First-principles data

Within r2SCAN-D4/SMD//B3LYP-D4 with no outer waters and a literature proton hydration energy, the loss of H⁺ from [AsO2(C2H3O2)(OH)]⁻ to give [AsO3(C2H3O2)]²⁻ in aqueous solution (ligand, in any protonation state: acetate) (remark: the same calculation in ωB97M-V/SMD missed its lab check; the method's mean absolute error on like measurements is 4.0 log units) is found to have a −log Ka at 25 °C of 12.7.
Within CCSD(T)//ωB97X-D3(BJ), gaseous LaCl2(OSiMe3) (name: dichloro(trimethylsiloxo)lanthanum) (remark: not checked against measurements) is found to have a vertical IE of 10.22 eV, an adiabatic ionisation energy of 9.06 eV, a vertical electron affinity EA_v of 1.10 eV, an EA (adiabatic) of 1.22 eV and a VDE of the anion of 1.39 eV.
Within RPBE//r2SCAN+rVV10, the etch step (*Si)(*SiF)2SiF + F2(g) → (*Si)(*SiF)SiF2 + *SiF2 (F2 breaking the Si-Si chain bond) on (110)-oriented silicon in which every top surface atom carries one F atom (1.25 nm² surface cell) (remark: not checked against measurements) is found to have an adsorption energy E_ads before reaction (negative = exothermic) of 0.10 eV.
The reaction Sn-O + HBr → Sn-Br + H-O of one molecule with one Sn-O bond in SnO2 with an amorphous structure (one representative bond, d(Sn–O) = 2.05 Å, forming ∠Sn–O–Sn = 102° and 130°, attacked Sn bound to 6 O, leaving O to 3 Sn) was studied in transition-state theory on r2SCAN+rVV10 (remark: not checked against measurements; a learned potential made the glass; other bonds change too; may be several orders of magnitude too high; the search is unsure in glasses with a metal; includes a lasting rearrangement of the glass; no tunnelling or back reaction), where its reaction rate per bond at 25 °C in equilibrium with a gas reservoir at 1 bar (log10 of the value in s⁻¹) equals -79.4.
Cl_O in amorphous In-Ga-Zn-O (In:Ga:Zn = 4:1:1) was studied in hybrid DFT (HSE06) (remark: a learned potential made the glass; not checked against measurements; the sites that gave a value needn't be typical), where its std. dev. of ΔEr among sites (O vacancy filling, reactant ½Cl2, charge state +2 to +1, Fermi level at the CB minimum) equals 0.59 eV.
An O atom (neighbours Ga at 1.82 Å (which has 4 O), Ga at 1.98 Å (5 O), In at 2.22 Å (5 O)) in amorphous phase of In-Ga-Zn-O with 1:4:1 cation stoichiometry (quenched, defect-free, sample ID 7) was studied in HSE06 ΔSCF on r2SCAN geometries (remark: not checked against measurements; a learned potential made the glass), where its core-electron binding energy shift ΔCEBE of O 1s from the O mean in the defect-free film equals -0.28 eV.
Within r2SCAN with half a core hole, an O atom (neighbours Zn at 2.08 Å (which has 4 O), In at 2.11 Å (4 O), In at 2.11 Å (5 O), In at 2.35 Å (6 O); 1.98 Å from the defect) at an O vacancy (charge +2; the missing O was bonded to 2 In and 2 Zn; nearest metals Zn at 2.1 Å, In at 2.3 Å, In at 2.3 Å, Zn at 2.4 Å and Zn at 3.5 Å) in amorphous phase of In-Ga-Zn-O with 2:1:3 cation stoichiometry (broadened by 1 eV, energy scale aligned to the experimental peak of ZnO) (remark: not checked against measurements; a learned potential made the glass) is found to have an O K-edge XANES peak height (absolute cross section, peak 1 of 4) of 0.93 Mb, an oxygen K-edge photoabsorption cross section at peak 2 of 4 of 0.89 Mb, a peak absorption cross section σ_peak at the oxygen K edge (3rd peak out of 4) of 0.73 Mb and an O K-edge XAS intensity at the top of peak 4 of 4 (as a cross section) of 0.63 Mb.
Within harmonic transition-state theory on optB88-vdW//rev-vdW-DF2, the reaction CoH(PF3)4* → Co(PF3)4* + H* on Co/Si-terminated CoSi(100) precovered with 5.1 CH3 per nm² (1.56 nm² cell) (remark: the same calculation in rev-vdW-DF2 missed its lab check on clean surfaces' barriers; it may split as it lands; the barrier may be too high, as the path starts above the reactants' lowest state; may be too fast, as any rise to the separated fragments isn't counted) is found to have a log10 of the forward rate constant in s⁻¹ at 200 °C of 9.6, a log10 of the forward rate constant in s⁻¹ at 300 °C of 10.0 and a log10 of the forward rate constant in s⁻¹ at 400 °C of 10.4.
H interstitial near the GeO2–Ge(111) interface (2.2 Å inside a-GeO2 from interface 1, O coordination number 1 (q = +1) and 1 (q = -1)) was studied in hybrid DFT (HSE06) (remark: one site in one model; the H stays a proton, with its electrons on the stack's own atoms), where its net magnetic moment (spin only) in charge state 0 equals 1 μ_B, its closest-neighbor bond length of the H atom, to O, charge state 0 equals 0.993 Å, its IAO charge on the hydrogen atom (q = 0) equals 0.39 e and its highest Hirshfeld atomic spin density, on Ge, q = 0 equals 0.27 μ_B.
the loss of one Cl atom from adsorbed IrCl3 to the Ir(111) surface, leaving IrCl2* and Cl*, at a silicon precoverage of 7.8 atoms per nm² (surface cell area 1.03 nm²) was studied in RPBE//rev-vdW-DF2 (remark: the surface itself rearranges), where its transition-state energy referenced to the vapor-phase reactant equals -3.78 eV.
Within PBEsol on r2SCAN geometries, vacancy-assisted gold migration in NbC (No. 225) (substitutional on the C site, paired with V_C) (remark: not checked against measurements; the ideal crystal is unstable in this method; activation energies built on it missed their lab check) is found to have a 3D migration barrier of 3.30 eV and an energy of the highest solute–vacancy exchange transition state above the lowest-energy solute–vacancy pair of 3.14 eV.
Within DFT (r2SCAN), Zr migration by the vacancy mechanism in Ta2C (P-3m1) (on Ta's site, paired with a vacancy of Ta) (remark: this method missed its lab check) is found to have an activation energy for diffusion with a frozen-in vacancy concentration of 3.27 eV.
Within DFT (r2SCAN), an In atom (neighbours O at 2.06, 2.10, 2.18 and 2.29 Å; H at 1.74 Å; nearest metal In at 3.20 Å; 1.74 Å from the defect) at an O vacancy holding one H (charge -1; as H on metal; the missing O was bonded to 4 In; nearest metals In at 1.7 Å, In at 2.3 Å, In at 2.4 Å, In at 2.7 Å and In at 3.2 Å) in a-InGaO (In:Ga = 3:1) (remark: not checked against measurements; a learned potential made the glass; it may ionize in a larger cell; metals trap two of the electrons, and in HSE06 such forms are almost never as stable as charge +1; without the cell's charged background, about 0.2 eV higher per unit of positive charge; with the core hole its sign may differ) is found to have an initial-state In 1s core-level shift (CLS) from the mean In binding energy in the defect-free film of -0.29 eV and an initial-state ΔBE(In 1s) vs. the same atom without the defect of -0.69 eV.
the gas-phase dissociative ionization e⁻ + TaCl3(OiPr)2 → TaCl2(OiPr)2 + Cl⁺ + 2 e⁻ was studied in r2SCAN-D4//ωB97X-D3(BJ) (remark: not checked against measurements), where its thermodynamic threshold energy at 0 K equals 17.35 eV.
Within RPBE on rescaled r2SCAN geometries, a free-standing [100] nanowire (d = 1.15 nm) of PtAl2 (No. 225) (36 atoms per unit cell, composition Al24Pt12, T = 300 K, transport along the wire axis) (remark: not checked against measurements; partly reconstructed from the ideal cut) is found to have a ballistic conductance for a Fermi level shift of -0.2 eV of 5.52 G₀, a ballistic conductance for a Fermi level shift of -0.1 eV of 5.29 G₀, a ballistic conductance for a Fermi level shift of +0.1 eV of 5.21 G₀ and a ballistic conductance for a Fermi level shift of +0.2 eV of 5.57 G₀.
Within r2SCAN+rVV10, the point defect K(Al) in ordered AlSb0.5As0.5 (No. 115) (ordered phase of the alloy) (remark: the spin is unsure) is found to have an unpaired electron number in the q = +1 state of 1, an unpaired electron number in the q = 0 state of 2, an unpaired electron number in the q = -1 state of 1, an unpaired electron number in the q = -2 state of 0.0, a K local moment for q = +1 (PAW sphere) of 0.04 μ_B and a K local moment for q = 0 (PAW sphere) of 0.02 μ_B.
Within DFT (r2SCAN), an O atom (bonded to 3 In and 1 Zn; 3.72 Å from the defect) at an O vacancy (charge +2; the missing O was bonded to 3 In; nearest metals In at 2.1 Å, In at 2.5 Å, In at 2.8 Å, Zn at 3.0 Å and Zn at 3.3 Å) in a-InZnO (In:Zn = 2:1) (remark: not checked against measurements; a learned potential made the glass; includes a lasting rearrangement of the glass; without the cell's charged background, about 0.2 eV higher per unit of positive charge; with the core hole its sign may differ) is found to have an initial-state O 1s core-level shift (CLS) from the mean O binding energy in the defect-free film of -0.41 eV and an initial-state ΔBE(O 1s) vs. the same atom without the defect of -0.13 eV.
An O atom (bonded to 2 Ga and 1 Zn; 3.21 Å from the defect) at interstitial H (charge -1; as H on metal; nearest metals Ga at 1.6 Å, Zn at 1.8 Å, Ga at 2.9 Å, Ga at 3.2 Å and Zn at 3.2 Å) in a-GaZnO (Ga:Zn = 2:1) was studied in DFT (r2SCAN) (remark: such values missed their lab check; a learned potential made the glass; usually not the lowest form at this charge), where its ¹⁷O C_Q equals 5.91 MHz and its EFG asymmetry parameter η equals 0.23.
Within HSE06 on r2SCAN geometries, an In atom (bonded to 5 O; 3.52 Å from the defect) at interstitial H (charge -1; as a hydroxyl; nearest metals In at 2.5 Å, In at 2.7 Å, In at 2.9 Å, In at 2.9 Å and In at 3.1 Å) in glassy In2O3 (remark: such values missed their lab check, which had only other elements; a learned potential made the glass; the structure isn't a minimum in HSE06; it may ionize in a larger cell; metals trap two of the electrons, and in HSE06 such forms are almost never as stable as charge +1) is found to have a quadrupole coupling constant C_Q of ¹¹⁵In of -171 MHz.
Within DFT (r2SCAN), grain-boundary O in bcc Ta, S3 (111)[1-10] symmetric tilt boundary (solute in its most stable interstitial site, area per solute 0.76 nm²) (remark: this method missed its lab check) is found to have a segregation energy from interstitial solution in bulk tantalum (negative when the solute is bound) of -0.60 eV.
Within rev-vdW-DF2, the band of the Si-O stretch of OH bonded to Ru and Si (mixed with the C-C stretch of CH2 bonded to two C; 2 modes per cell) at the reacting site after the step Ru(chd)(CO)3 → Ru(chd)(CO)2* + CO (chd = 1,3-cyclohexadiene) on α-cristobalite SiO2(101) with 4.9 single silanols per nm² (1.6 nm² cell) (remark: not checked against measurements; the product may have lower forms) is found to have an IR intensity per cell from the dynamic dipole normal to the surface of 150 km/mol.
Within hybrid DFT (HSE06), a vanadium interstitial defect in Ge (at the measured lattice, charge +1, spin 2, about Td symmetry, nucleus: V with 10 Ge at 2.57 to 2.87 Å, part of the defect and with the most spin) (remark: transition-metal guests' couplings missed their lab check; a mean over unlike nuclei or directions; the orbital term is left out, and may be large) is found to have an A_iso(⁵¹V) of -69.6 MHz and a ⁵¹V anisotropic hyperfine coupling constant b (A∥ = A_iso + 2b) of 0.00 MHz.
the gas-phase dissociation GaCpCl2 → GaCl2 + Cp was studied in CCSD(T)//ωB97X-D3(BJ) (remark: not checked against measurements), where its BDE(0 K) equals 2.73 eV.
Within rev-vdW-DF2, SiHCl3 adsorbed on Si-terminated Mo3Si(110) precovered with 7.4 Br per nm² (1.35 nm² cell) is found to have a longest Cl–Si bond in the adsorbed species of 2.05 Å and a Si–H bond length in the adsorbate of 1.47 Å.